First-principles data

- Sr2MgS3 (P-3m1, No. 164): DFT-HSE06 cell parameter a 4.071 Å, c-axis length 9.984 Å, D_calc 3.427 g/cm3, mean NN distance 2.844 Å
- MnGaAl3 (Imma, No. 74): DFT-PBEsol cell parameter a 4.885 Å, unit cell dimension b 9.639 Å, c-axis length 6.441 Å, D_calc 4.503 g/cm3, mean NN distance 2.438 Å, shortest bond length from Al to its first coordination sphere 2.429 Å
- YGe3 (Cmcm, No. 63), -1% biaxial strain in the (100) plane: DFT-r2SCAN cell parameter a 4.045 Å, unit cell dimension b 20.87 Å, c-axis length 3.865 Å, D_calc 6.245 g/cm3, mean NN distance 2.594 Å, shortest bond length from Y to its first coordination sphere 2.952 Å
- NbV2Ge6 (C222, No. 21), -0.75% biaxial strain in the (010) plane: DFT-r2SCAN cell parameter a 4.835 Å, unit cell dimension b 8.410 Å, c-axis length 6.582 Å, D_calc 7.824 g/cm3, mean NN distance 2.580 Å, shortest bond length from V to its first coordination sphere 2.568 Å